First-principles data

1. surface-hydroxylated m-HfO2(-111) (2.3 OH_t and 2.3 OH_br per nm²), Hf atom (bonded to 4 I, and to O of the surface) of intact adsorbed HfI4, coverage 0.76 per nm²: HSE06 ΔSCF on r2SCAN+rVV10 geometries (remark: not checked against measurements; at best metastable, as a reacted form is lower; a bond of the surface opens; less sure for a transition metal in a compound) Hf 4f7/2 binding energy shift relative to Hf bonded to 4 I in gas-phase HfI4 -1.17 eV